CaSn₂Te₃ in Immm, no. 71, (001) facet, 13.4 Å slab by r²SCAN+SOC => calculated smallest direct gap 0.407 eV
SrPb2Te3 in P-3m1 by HSE06 => calculated smallest direct gap 1.714 eV
MgC2 in P42/mnm, (110) surface, 8.3 Å film by PBEsol => calculated smallest direct gap 2.451 eV
Sn2SSe3 in Cm by HSE06+D3 => calculated smallest direct gap 1.712 eV
GeSi₅ in P2₁/m, no. 11, (010) facet, 5.8 Å slab, dangling bonds saturated with H by HSE06 => calculated smallest direct gap 2.131 eV, surface energy relative to the bulk and H2 molecules 0.129 J/m²
FrZnAs in P-6m2, no. 187, (11-20) facet, 4.2 Å slab by HSE06 => calculated smallest direct gap 1.621 eV
Sr2ZnNAs in P21/m by HSE12s => calculated smallest direct gap 1.582 eV
alpha-dimagnesium tricarbide, (001) facet, 7.4 Å slab by HSE06 => calculated smallest direct gap 1.846 eV
Sc2InAl2N5 in Imm2, (010) surface, 4.4 Å film by HSE12 => calculated smallest direct gap 3.027 eV
CuGe2P3 in Cc, (010) surface, 17.0 Å film by HSE06 => calculated smallest direct gap 0.979 eV [lab value: bulk CuGe2P3 (E1, F-43m): optical gap = 0.9 eV (powder, 300 K, diffuse reflection)]
Cs₂CdAsH in P2₁/m, no. 11 by LDA => calculated smallest direct gap 1.317 eV
Cd₂HgO₃ in Imm2, no. 44, (010) facet, 10.8 Å slab by HLE17 => calculated smallest direct gap 0.887 eV